Simulation summary

Crystal	Space group	Method	Result
ZrAg2 intermetallic	P6/mmm	r2SCAN	plasma frequency ω_p 5.18 eV; RMS Fermi velocity 5.43 ×10⁵ m/s; ρλ 10.4 ×10⁻¹⁶ Ω m²; minimum plasma energy ħω_p 4.72 eV; largest intraband plasma frequency 5.99 eV; resistivity–mean free path product along the best axis 8.10 ×10⁻¹⁶ Ω m²
MgFeRh intermetallic	P4/nmm	r2SCAN	principal EFG component V_zz at the Rh site 1.56 ×10²¹ V/m²; Rh quadrupolar asymmetry parameter η_Q 0.00